Simulation summary

hybrid DFT (HSE06) predicts that the (010) surface of monoclinic Y6Sb5Se (C2/m) (slab thickness = 6.4 Å) has a DOS within ~0.2 eV of EF of 0.459 states/eV per atom.
rev-vdW-DF2 gives the (10-10) surface of HfCu2Al (P63/mmc) (10.8 Å film) a DOS within ~0.2 eV of EF of 0.518 states/eV per atom.
DFT (PBEsol) gives the (110) surface of tetragonal La5Ca (P4/mmm) (slab thickness = 10.3 Å) a DOS within ~0.2 eV of EF of 1.900 states/eV per atom.
DFT (r2SCAN) predicts that the (110) surface of tetragonal AlZn2La3 (P4/mmm) (slab thickness = 7.8 Å) (remark: doubtful) has a DOS within ~0.2 eV of EF of 0.771 states/eV per atom.